First-principles data

Crystal	Space group	System	Method	Result
Ba2LiOsO6	No. 225	neutral O vacancy, 30 atoms per supercell	LDA	average displacement of first-nearest-neighbor atoms away from the defect site 0.143 Å; maximum atomic displacement in the host lattice 0.403 Å
(11-20) delta-tungsten mononitride surface	No. 187	8.5 Å thin film	PBEsol	γ_surf 2.1 J m-2
(010) Hf2Zr3N5 surface	No. 71	4.5 Å thin film	PBE	DOS near EF (about ±0.2 eV) 0.477 states/eV per atom
Y2TaNbO8	No. 5	N substitutional on O (site 1 of 4), on 1 of 16 sublattice sites	r2SCAN+rVV10	total magnetic moment per cell 1 μB; largest on-site spin moment 0.582 μB
Li2AuCd	No. 225	In substitutional on Cd, on 1 of 8 sublattice sites	PBEsol	substitutional energy -0.1 eV
Ca3Cu2O4Cl2	No. 139	-	r2SCAN	DOS near EF (about ±0.4 eV) 0.135 states/eV per atom
WMoTe4	No. 187	neutral W vacancy, 24 atoms per supercell	rVV10	computed ε(lowest unoccupied) − ε(highest occupied) 0.000 eV
Na2AgAs	No. 63	-	PET-MAD-S 1.6 (machine-learned potential)	K0 29 GPa